Calculated properties

## unmodified TiN (100) surface, ordered monolayer of the phosphonic acid C8H19O3P (R-PO(OH)2 → RPO3* + H2, R = octyl)
optB88-vdW on rev-vdW-DF2 geometries results
remark: not checked against measurements; a small difference, which magnifies errors
reaction energy per added molecule (on going from 3.20 to 3.74 per nm², negative if favourable): -1.9 eV
reaction energy per added molecule (on going from 3.74 to 4.48 per nm², negative if favourable): -3.4 eV

## bare (001)-oriented monoclinic WO₃ surface, ordered monolayer of the thiol C10H5F17S (R-SH → RS* + H*, R = 1H,1H,2H,2H-perfluorodecyl, H* on a surface anion)
rev-vdW-DF2 results
remark: not checked against measurements; a small difference, which magnifies errors; at one density or more, protons moved, so the layer isn't quite the equation's product
reaction energy per added molecule (on going from 1.84 to 3.69 per nm², negative if favourable): -1.6 eV

## hydroxylated α-Al2O3(0001), with 15.3 bridging OH per nm², ordered monolayer of the aminosilane C10H17NSi (O-H* + R-SiMe2(NMe2) → O-SiMe2R* + HNMe2, R = phenyl)
BEEF-vdW on rev-vdW-DF2 geometries results
remark: not checked against measurements; a small difference, which magnifies errors; at one density or more, includes a rearrangement of the surface
reaction energy per added molecule (on going from 2.56 to 3.41 per nm², negative if favourable): 5.0 eV

## bare anatase TiO2(101), ordered monolayer of the carboxylic acid C7H6O2 (R-COOH → RCOO* + H*, R = phenyl, H* on a surface anion)
optB88-vdW on rev-vdW-DF2 geometries results
remark: not checked against measurements; a small difference, which magnifies errors; at one density or more, protons moved, so the layer isn't quite the equation's product
reaction energy per added molecule (on going from 3.45 to 5.17 per nm², negative if favourable): -1.2 eV

## clean Ru(0001), inhibitor layer of 1,2,4-triazole (bound by triazole → C2H3N3*), 1.57 nm² supercell
optB88-vdW//r2SCAN+rVV10 results
remark: r2SCAN+rVV10 missed its lab check on layers' densities and losses
reaction energy per added molecule (from 0 to 0.6 per nm²): -3.21 eV
reaction energy per added molecule (from 0.6 to 1.3 per nm²): -2.95 eV
reaction energy per added molecule (from 1.3 to 1.9 per nm²): -2.77 eV
reaction energy per added molecule (from 1.9 to 2.5 per nm²): -3.09 eV
reaction energy per added molecule (from 2.5 to 3.2 per nm²): -2.79 eV
reaction energy per added molecule (from 3.2 to 3.8 per nm²): -2.89 eV

## amorphous Si3N4 with 4.3 NH2 and 4.3 NH per nm², inhibitor layer of iodoethane (bound by EtI + H* → C2H5* + HI), 1.16 nm² cell
rev-vdW-DF2//r2SCAN+rVV10 results
remark: r2SCAN+rVV10 missed its lab check on layers' densities and losses; one patch of a glass that a learned potential made; the slab has a lower form; this layer may not form
reaction energy per added molecule (from 0 to 0.9 per nm²): 0.14 eV
reaction energy per added molecule (from 0.9 to 1.7 per nm²): 0.19 eV
reaction energy per added molecule (from 1.7 to 2.6 per nm²): 0.22 eV
reaction energy per added molecule (from 2.6 to 3.4 per nm²): 0.18 eV
reaction energy per added molecule (from 3.4 to 4.3 per nm²): 0.11 eV

## clean Mo(110), ordered monolayer of the alkyne C8H6 (R-C≡CH → RCC* + ½ H2, R = phenyl)
BEEF-vdW on rev-vdW-DF2 geometries results
remark: not checked against measurements; a small difference, which magnifies errors
reaction energy per added molecule (on going from 3.58 to 4.09 per nm², negative if favourable): -2.9 eV
reaction energy per added molecule (on going from 4.09 to 4.77 per nm², negative if favourable): -2.4 eV

## methylated amorphous SiO2 (a model of SiOCH), with 2.8 Si-CH3 and 1.4 OH per nm², inhibitor layer of trimethoxy(phenyl)silane (bound by SiPh(OMe)3 + H* → SiC8H11O2* + CH4O), 1.45 nm² cell
ωB97M-V//r2SCAN+rVV10 results
remark: r2SCAN+rVV10 missed its lab check on layers' densities and losses; another form might fill its gaps; one patch of a glass that a learned potential made; the slab may have a lower form; this layer may not form
reaction energy per added molecule (from 0 to 0.7 per nm²): -0.82 eV
reaction energy per added molecule (from 0.7 to 1.4 per nm²): 0.34 eV